Computed values

Formula & System & Functional & Remark & Arrhenius activation energy for desorption of the gaseous product at 250 °C [eV] & log10 of the rate coefficient for desorption of the gaseous product in s⁻¹ at 250 °C \\
\hline
methylated amorphous SiO2 (a model of SiOCH), with 2.8 Si-CH3 and 1.4 OH per nm² & reaction Ru(chd)(CO)3 → Ru(chd)(CO)2* + CO (Ru(chd)(CO)3 = tricarbonyl(1,3-cyclohexadiene)ruthenium) at a full inhibitor layer of acetic acid (bound by AcOH + OH* → C2H3O2* + H2O; 0.7 per nm²), 1.45 nm² cell, gas at 10 Pa & transition-state theory on rev-vdW-DF2//r2SCAN+rVV10 & not checked against measurements; one patch of a glass that a learned potential made; the slab may have a lower form; with estimated vibrations & 0.19 & 12.9 \\